an O vacancy with added F near the interface of amorphous HfO2 on amorphous In3GaZn2O8, 2.9 Å into the amorphous In3GaZn2O8 from interface 1 | r2SCAN meta-GGA (remark: one site in one model; includes a wider rearrangement of the stack; a lower structure may be missing; not checked against measurements) | fluorine binding energy with respect to interstitial F 5.4 Å into amorphous In3GaZn2O8 (positive = bound), Fermi level at the valence-band maximum of amorphous In3GaZn2O8 1.83 eV